Computed values

compound & space group & functional & result \\
\hline
double perovskite Gd2ZnTiO6 & - & r²SCAN+U & density 7.46 g/cm3; energy relative to competing phases 15 meV atom⁻¹ \\
Y2ReC2 & No. 62 & DFT-r2SCAN & density 7.75 g/cm3; energy relative to competing phases -52 meV atom⁻¹; E_coh 6.75 eV atom⁻¹; density of states at the Fermi level 0.38 per eV per atom \\